When (100) cleavage through a layer of substitutional Sc on Mo sites in cubic Mo in Im-3m, cubic (1 Sc per 4 primitive in-plane unit cells (planar density 2.52 × 10¹⁴ cm⁻²), electrically neutral cell, fracture plane between layers 1.58 Å apart, Sc inside the crystal before fracture) is calculated with r²SCAN (remark: r2SCAN probably overstates the clean faces' magnetism), the Bader charge on Sc is 1.32 e, the shortest Sc-Mo interatomic distance is 2.774 Å and the out-of-plane expansion at the sheet is 0.05 Å.
We ran RPBE//rev-vdW-DF2 on CH on Si-terminated TaSi2(10-12) with 15.7 preadsorbed Si atoms per nm² (periodic surface cell of 1.53 square nanometres) (remark: the same calculation in rev-vdW-DF2 missed its lab check on clean surfaces; the surface itself rearranges; the layer rearranges into a higher form than its reference, and a lower one may exist; an adsorbed state may be short-lived; the layer has a lower arrangement that the search missed; the layer is metastable) and found that its energy of formation from CH4(g) and H2(g) is 1.02 eV and its ΔE_ads relative to the clean surface (positive = weaker adsorption) is -0.09 eV.
When the Mg_Ga–H_i pair in zinc blende GaAs (lowest-energy structure taken separately for each charge) is calculated with HSE06 (remark: it may have changed its form), the formation energy shift for q = 0 under -2% in-plane biaxial strain on (001), energetically preferred orientation is 111 meV and the formation energy shift for q = 0 under +2% in-plane biaxial strain on (001), energetically preferred orientation is -200 meV.
We ran rev-vdW-DF2 on the band of the bend of OH bonded to Si (mixed with the motion of the slab's own bonds; Si-O stretch of OH bonded to Si; the 2nd highest in wavenumber of 3 such; one mode per cell) at the reacting site before the step O-H* + Hf(NEtMe)4 → O-Hf(NEtMe)3* + HNEtMe on amorphous SiO2 with 4.1 OH per nm² (1.5 nm² cell) (remark: such values missed their lab check in r2SCAN+rVV10; one small patch, and a learned potential made the glass; less sure, as it couples to atoms that were held) and found that its wave number (harmonic) is 851 cm⁻¹.
When the Mg_Si–Ti_Si pair in 4H-SiC (4H polytype, charge 0, spin 1, on the quasi-cubic site of Si and the quasi-cubic site of Si, about C1 symmetry, nucleus: Mg with 4 C at 2.04 to 2.14 Å, part of the defect, 2.14 Å from the atom with the most spin) is calculated with r2SCAN on HSE06 geometries (remark: the ground state is unsure), the ²⁵Mg NQCC is -12.4 MHz and the ∫(ρ↑ − ρ↓) dV over the atom's Voronoi cell is 0.094 electrons.
We ran r²SCAN on an O atom (bonded to 1 In and 2 Ga; 3.56 Å from the defect) at an O vacancy holding one H (charge +1; as H on metal; the missing O was bonded to 3 Ga; nearest metals Ga at 1.9 Å, Ga at 1.9 Å, Ga at 2.6 Å, In at 3.2 Å and Ga at 3.3 Å) in amorphous In-Ga oxide (In:Ga = 1:2) (remark: such values missed their lab check; a learned potential made the glass) and found that its ¹⁷O QCC (C_Q) is 6.46 MHz and its η (EFG) is 0.58.
We ran r²SCAN on an In atom (bonded to 5 O; 2.66 Å from the defect) at an O vacancy (charge +2; the missing O was bonded to 4 In; nearest metals In at 2.5 Å, In at 2.5 Å, In at 2.5 Å, In at 2.7 Å and In at 3.5 Å) in non-crystalline In2O3 (remark: not checked against measurements; a learned potential made the glass; without the cell's charged background, about 0.2 eV higher per unit of positive charge; with the core hole its sign may differ) and found that its initial-state In 1s core-level binding energy shift relative to the In average in the defect-free film is 0.26 eV and its initial-state chemical shift of the In 1s XPS binding energy from the same atom's defect-free value is 0.38 eV.
We ran r²SCAN on P63mc 4H-SiC with 6.25% Tl occupancy of the C sublattice (3.0×10²¹ cm⁻³) (neutral dopant in a periodic supercell, hexagonal site with 4 Si neighbors, undoped r2SCAN lattice parameters, 3m site symmetry, without SOC) (remark: not checked against measurements; the structure may be peculiar to so small a cell; another form is close in energy, and other methods may prefer it; one dopant per cell can't show mixed charge states) and found that its no. of free carriers per dopant (host conduction or valence band) is 0.00.
We ran HSE06 on a Ga dangling bond (backed by three As) with added OH near the interface of HfO2 on GaAs(110) (0.9 Å into the GaAs from interface 2, lower (110) face of GaAs against HfO2) (remark: one site in one model; the site was built around H, so may be tight; a lower structure may be missing; the passivant also bonds to other atoms; not checked against measurements) and found that its binding energy (positive if bound) relative to a free OH radical, charge 0 before and after is 4.38 eV, its binding energy of OH (positive for bound) referenced to the free OH radical, E_F at the valence-band maximum of GaAs is 3.26 eV, its OH binding energy vs. the free radical, positive when bound, E_F at GaAs mid-gap is 3.89 eV and its E_b(OH) relative to the isolated OH radical, E_b > 0 if bound, E_F = E_C of GaAs is 4.27 eV.
When the removal of one surface atom as RhO2(g) on Rh(111) slab, initially bare, with O surface coverage of 24.1 atoms per square nanometre (in-plane supercell area: 0.75 nm2) is calculated with rev-vdW-DF2//r2SCAN+rVV10 (remark: not checked against measurements; a rebuilt layer, which a real surface needn't reach; an upper bound; r2SCAN+rVV10's magnetism here may be an artefact), the removal energy of the most easily removed site found, with surface species providing any ligands is 5.93 eV.
We ran HSE06 on r2SCAN geometries on an O atom (bonded to 1 Ga and 2 Zn at 1.82 to 1.91 Å) (the lower in coupling of 2 such) in amorphous gallium zinc oxide with an atomic Ga:Zn ratio of 1:1 (quenched structure 7, no defects) (remark: such values missed their lab check; a learned potential made the glass; the sign means little, as η is near 1) and found that its ¹⁷O QCC (C_Q) is -5.28 MHz.
We ran r2SCAN molecular dynamics on one impact of a neutral 50 eV Ar atom on rearranged form of bare β-Si3N4(0001) (incident at 30° from the normal, on a line that passes 0.99 Å from N 1.7 Å below the top and 1.98 Å from Si 1.9 Å below the top, slab at 0 K, depths below the host's highest atom, negative above it) (remark: one trajectory, not a mean) and found that its potential energy gained by the system at time 29.4 fs is 20.15 eV, its potential energy gained by the system at time 30.5 fs is 21.69 eV, its potential energy gained by the system at time 63.5 fs is 30.85 eV, its potential energy gained by the system at time 130.8 fs is 24.75 eV, its potential energy gained by the system at time 176.8 fs is 19.40 eV and its potential energy gained by the system at time 215.7 fs is 19.27 eV.
We ran r²SCAN on interstitial He in RhSi in Pnma (most stable site, He next to 4 Si and 5 Rh) and found that its Bader charge on He is -0.15 e and its Bader atomic volume of helium is 3.6 Å3.
We ran RPBE//r2SCAN+rVV10 on the reaction O-H* + Ta(NMe2)5 → O-Ta(NMe2)4* + HNMe2 (first ligand exchange) on a-InGaZnO4 with 6.9 OH/nm² (1.16 nm² simulation cell) (remark: not checked against measurements; one patch of a glass that a learned potential made; other bonds change too) and found that its reaction energy from separated reactants to separated products is -0.77 eV, its pre-desorption reaction energy, from separated reactants to adsorbed products is -0.38 eV and its product desorption energy is -0.39 eV.
We ran r2SCAN on HSE06 geometries on the La_Hf–Li_i pair in monoclinic HfO2 in P21/c, monoclinic (charge +2, spin 1, about C1 symmetry, nucleus: Li with 5 O at 1.80 to 2.26 Å and 3 Hf at 2.51 to 2.78 Å, part of the defect, 2.03 Å from the atom with the most spin) and found that its isotropic HFCC of ⁷Li is -1.71 MHz, its axial component b of the ⁷Li hyperfine tensor (A∥ = A_iso + 2b) is -0.76 MHz, its ⁷Li quadrupolar coupling constant C_Q is 0.19 MHz and its ∫(ρ↑ − ρ↓) dV over the atom's Voronoi cell is -0.007 electrons.
When the reaction Si-O + HBr → Si-Br + H-O of one molecule with one Si-O bond in non-crystalline SiO2 with 1 mol of OH per 6 mol of Si (simulation cell Si36O75H6) (one bond chosen for product stability, 1.61 Å long, coordination 4 O at the attacked Si and 2 Si at the leaving O, angle at that O 141°) is calculated with rev-vdW-DF2 on r2SCAN+rVV10 geometries (remark: not checked against measurements; the glass is a bond-switching model), the energy of the pre-reaction complex relative to the gas-phase molecule and the bare glass is -0.04 eV.
We ran DD-PBE0 on HSE06 geometries on the Al_Zr–N_O pair in monoclinic ZrO2 in P21/c, monoclinic (charge -1, spin 1/2, on the O site with 3 Zr at a mean 2.09 Å, about C1 symmetry, nucleus: Zr with 6 O at 2.04 to 2.29 Å and 1 N at 2.20 Å, 2.2 Å from the atom with the most spin) (remark: this charge is never the stable one; the isotropic part is numerically unsure by about 3 MHz; the isotropic part lacks core polarization) and found that its isotropic hyperfine parameter a for zirconium-91 is 16.2 MHz.
When one B atom on free-standing monolayer h-BN with a four-atom hole (one N and its three neighbours) whose 6 rim atoms each carry one H (where it lands) is calculated with rev-vdW-DF2 on r2SCAN+rVV10 geometries (remark: bonds of the sheet break open), the total magnetic moment μ_tot (spin contribution) is 1 μ_B.
We ran r2SCAN+rVV10 on Br/Si0.5Ge0.5(100)-p(2×2) (buckled dimers) at 13.1 Br nm⁻², from the clean surface (in-plane supercell area: 1.23 nm2) (remark: a rebuilt layer, which a real surface needn't reach; from a provisional projection; one random arrangement of the alloy) and found that its mean ICOHP in the unmodified structure for the back bonds to Ge that remain intact when surface Si binds 3 added Br and is lifted is -5.08 eV and its ⟨ICOHP⟩ of intact Si–Ge back bonds after modification (lifted surface Si carrying 3 added Br) is -4.89 eV.
We ran binary-encounter-Bethe (BEB) theory on G0W0 levels//ωB97X-D3(BJ) on gaseous HfF4 (name: hafnium tetrafluoride) (remark: not checked against measurements) and found that its total electron ionization cross section at 500 eV is 5.02 Å² and its total electron ionization cross section at 1000 eV is 3.20 Å².
When the reaction CoCp(CO)2* → CoCp(CO)* + CO* on Co/Si-terminated CoSi(100) precovered with 15.4 H per nm² (periodic surface cell of 1.56 square nanometres) is calculated with harmonic transition-state theory on r2SCAN+rVV10//rev-vdW-DF2 (remark: the same calculation in rev-vdW-DF2 missed its lab check on clean surfaces' barriers; the barrier may be too high, as the path starts above the reactants' lowest state; the slab's lower magnetic state isn't used; may be too fast, as any rise to the separated fragments isn't counted), the log₁₀ of the forward rate constant k_f (s⁻¹) at 200 °C is 5.4, the log₁₀ of the forward rate constant k_f (s⁻¹) at 300 °C is 6.6, the log₁₀ of the forward rate constant k_f (s⁻¹) at 400 °C is 7.5 and the log10 of the reactive sticking coefficient at 300 °C, neglecting site blocking by the layer is 0.0.
We ran PBEsol on an isolated Pt adatom on Au(111) under 3% biaxial tensile strain (remark: not checked against measurements) and found that its E_a for hopping along the fast-diffusion direction is 0.226 eV and its energy barrier for the exchange mechanism with a surface atom is 0.591 eV.
When a Zn atom (bonded to 4 O; 3.62 Å from the defect) at an O vacancy (charge 0; the missing O was bonded to 2 In and 2 Zn; nearest metals In at 1.5 Å, In at 2.0 Å, Zn at 2.5 Å, Zn at 2.9 Å and Zn at 3.0 Å) in amorphous indium zinc oxide with an atomic In:Zn ratio of 1:3 is calculated with r²SCAN (remark: not checked against measurements; a learned potential made the glass; includes a lasting rearrangement of the glass; with the core hole its sign may differ), the initial-state Zn 1s core-level binding energy shift relative to the Zn average in the defect-free film is -0.15 eV and the initial-state chemical shift of the Zn 1s XPS binding energy from the same atom's defect-free value is 0.05 eV.
When the N_O–Y_Ti pair in anatase (TiO2) (charge +1, spin 1/2, about Cs symmetry, nucleus: Ti with 5 O at 1.84 to 2.12 Å and 1 N at 1.98 Å, 1.98 Å from the atom with the most spin) is calculated with HSE06, the ⁴⁷Ti principal hyperfine coupling constant (smallest in magnitude) is 3.37 MHz, the intermediate-magnitude principal value of the ⁴⁷Ti hyperfine tensor is 3.60 MHz, the principal titanium-47 hyperfine parameter of greatest magnitude is 4.18 MHz and the core spin-polarisation contribution to the ⁴⁷Ti Fermi contact term is -1.41 MHz.